Simulation summary

Task: estimate the r²SCAN+rVV10 result for the reaction C2H2(g) → C2H2* (addition to dangling bonds; one C atom bonds to each site) at the two atoms of the upper terrace's last dimer (bare Si and bare Si) on otherwise H-covered Si(001)-2×1 with rebonded SB steps (4.73 nm² cell).
Answer: C-Si distance at the transition state (a bond that the reaction forms, shorter of two) 1.89 Å, C-Si distance at the transition state (a bond that the reaction forms, longer of two) 2.94 Å and lower bound on the transition state's imaginary frequency 431 cm-1